Computed values

According to r2SCAN+rVV10, LaMgSnI (space group P-3m1, #164) has a computed offset of the lowest direct gap above the band gap E_g in a free-standing single layer of 0.31 eV, an IP of the freestanding monolayer of 4.61 eV, a work function difference ΔΦ between the two faces of a free-standing layer of 0.00 eV, a computed E_g(monolayer) − E_g(bulk) of 0.06 eV and an areal magnetization of an isolated monolayer of 0 μB per nm².